According to spin-polarised G0W0@r2SCAN, MgNiO₂ (space group P4/mmm) (start: r²SCAN) has a margin from the conduction edge up to the lowest empty d level by G0W0 from r2SCAN of 0.00 eV.